Calculated properties

formula  system  method  remark  result
an extra Ru atom in amorphous W4N  relaxed from the largest voids, mean over sites  PBEsol on r2SCAN geometries  not checked against measurements; a learned potential made the glass  solution energy relative to bulk Ru 0.91 eV
cluster of 5 Mo atoms on the clean rutile TiO2(110) surface  not reacted with the substrate  rev-vdW-DF2  the same calculation in r2SCAN+rVV10 missed its lab check; depends on the slab's thickness; the flat form isn't level  energy of the heaped or upright form less the flat-lying form -1.57 eV
amorphous In-Ga-Zn oxide (In:Ga:Zn = 10:1:1)  In atom (neighbours O at 2.08, 2.14, 2.17, 2.21, 2.27 and 2.31 Å; nearest metal In at 3.21 Å; 4.69 Å from the defect) at an O vacancy (charge +1; the missing O was bonded to 4 In; nearest metals In at 2.2 Å, In at 2.2 Å, In at 2.3 Å, In at 2.3 Å and In at 3.4 Å)  HSE06 on r2SCAN geometries  not checked against measurements; a learned potential made the glass; it may ionize in a larger cell; this method's Ga and In couplings were 30 to 70% too small in two measured radicals; the isotropic part lacks core polarization; this form is never the stable one in HSE06  isotropic hyperfine parameter a for In-115 169 MHz; A_min(¹¹⁵In) (hyperfine principal value of smallest magnitude) 165 MHz; principal hyperfine parameter A_ii of ¹¹⁵In (second largest in magnitude) 165 MHz; largest-magnitude eigenvalue of the In-115 hyperfine matrix 175 MHz
bare W(110) slab  N atom (in N2; bonded to N, and to 3 W of the surface; one of 2 alike) of reacted N2O (split into N2 (on W) and O (on W)), surface coverage 0.88 nm⁻²  r2SCAN ΔSCF on r2SCAN+rVV10 geometries  its lab check passed, but had no case like this; other products may be lower  N 1s BE (vs. E_F, one-point calibration to experiment) 398.43 eV